Computed values

[r²SCAN] Pd1 Y1 Zn2 (Cmcm): formation energy = -0.6 eV/atom
[r²SCAN] Cu1 Si1 Ta4 (I422): σ_abs/V for a small spherical nanoparticle in water at λ = 400–700 nm = 12 μm²/μm³, σ_abs/V for a small spherical nanoparticle in water at λ = 700–1350 nm = 4.6 μm²/μm³